Simulation summary

Within HSE06 hybrid DFT, amorphous indium gallium zinc oxide (In:Ga:Zn = 4:2:3 in atomic ratio) with interstitial hydrogen (mean over sites) (remark: a learned potential made the glass; not checked against measurements) is found to have a lowest single-hop barrier (charge +1, the proton moves to another O) of 0.67 eV.
Within r2SCAN with spin–orbit coupling, BaPd2Sb2 [I4/mmm] (r2SCAN structure) (remark: without dispersion, so weakly bound layers or chains may lie too far apart) is found to have a ballistic conductance per area (across the (001) plane) of 0.514 ×10¹⁵ S/m², a ballistic conductance per area (across the (100) plane) of 0.439 ×10¹⁵ S/m², a ballistic conductance per area (across the (110) plane) of 0.426 ×10¹⁵ S/m², a ballistic conductance per area (across the (101) plane) of 0.454 ×10¹⁵ S/m² and a ballistic conductance per area (across the (111) plane) of 0.440 ×10¹⁵ S/m².
Dissolved Sn in MoSi2 [I4/mmm] (rich limits set by the pure elements or spontaneous vacancies, ignoring other compounds) was studied in RPBE on r2SCAN geometries (remark: the same calculation in r2SCAN missed its lab check; may not be converged with the cell's size; this route is in doubt), where its equilibrium activation energy of diffusion by Si vacancies, from its most stable site (Mo-rich) equals 1.74 eV and its equilibrium activation energy of diffusion by Si vacancies, from its most stable site (Si-rich) equals 2.43 eV.
Within DFT-LDA, rock salt AlN with In on 8.33% of the cation sites (stress-free, one quasi-random Al44In4N48 cell) (remark: the same calculation in r2SCAN+rVV10 missed its lab check) is found to have an energy relative to the wurtzite phase of 288.7 meV per formula unit.
Zr(NMe2)4 adsorbed on amorphous InGaZnO4 with 6.9 OH per nm² (coverage 0.86 per nm², reacted: ZrC8H25N4 (with H from the surface, on Ga and O)) was studied in HSE06-D3//r2SCAN+rVV10 (remark: not checked against measurements; one small patch, and a learned potential made the glass; the surface is metastable, as it has a lower form; other products may be lower), where its reactive adsorption energy from the gas (negative if exothermic) equals -3.63 eV.
The (Si_Hf + N_i) complex in monoclinic hafnium(IV) oxide (charge +1, C1 symmetry, local vibrational mode: the 3rd highest of 4, mainly a stretch of O-Si) was studied in HSE06 at r2SCAN's lattice (remark: its lab check passed, but had no case like this), where its harmonic wavenumber equals 897 cm-1.
Within HSE06-D3//r2SCAN+rVV10, NEt3 adsorbed on bare α-MoO3(010) (coverage 0.77 per nm², intact) (remark: the program warned about an electronic state; the gap nearly closes, so it's sensitive to the cell and method) is found to have an adsorption energy (negative if bound) of -0.43 eV.
Within B2GP-PLYP-D3(BJ)//ωB97X-D3(BJ), the gas-phase dissociative ionization e⁻ + ZnH(OSiMe3) → Zn(OSiMe3)⁺ (rearranged) + H + 2 e⁻ (remark: not checked against measurements) is found to have a thermochemical threshold energy at 0 K of 9.45 eV.
Within ωB97M-V/SMD//B3LYP-D4 with no outer waters, [Ga(C6H4NO2)(H2O)4]²⁺(aq) (octahedral, singlet, ligand bound by 1 carboxyl O and 1 ring N; ligand, in any protonation state: picolinate) is found to have a HOMO energy of -10.380 eV, a LUMO energy (may be a diffuse state) of -0.232 eV, a continuum solvation energy of -976.9 kJ/mol and a dipole moment (about the center of mass) of 21.26 D.
Within r2SCAN+rVV10//rev-vdW-DF2, the dissociation of adsorbed SiHF3 into adsorbed SiF3 and H on Ir(111) (remark: the same calculation in rev-vdW-DF2 missed its lab check; the path may rise further; it probably has a faster way to split; only an estimate, as no saddle converged) is found to have an activation barrier from the adsorbed reactant of 0.01 eV and an energy of the transition state relative to the gas-phase reactant of -0.33 eV.
Within B2GP-PLYP-D3(BJ)//ωB97X-D3(BJ), dissociative electron ionisation of an isolated CoHF molecule into CoF⁺, atomic hydrogen and 2 outgoing electrons (remark: not checked against measurements) is found to have a thermochemical threshold energy at 0 K of 11.55 eV.
Within ωB97M-V//ωB97X-D3(BJ), the gas-phase dissociation Hf(NMe2)(OMe) → Hf(OMe) + NMe2 (remark: not checked against measurements) is found to have a bond dissociation energy at 0 K of 3.81 eV.